DFT results

4Hb-TaS2, gold atom occupying a tantalum lattice site (Au_Ta) (site 1 of 2), substitution level 1/12; HSE06+D3(BJ); substitution energy 5.27 eV
trigonal Ag2Cu (P3m1, #156), indium atom occupying a silver lattice site (In_Ag) (site 6 of 6), substitution level 1/24; DFT-HSE06; substitution energy -0.28 eV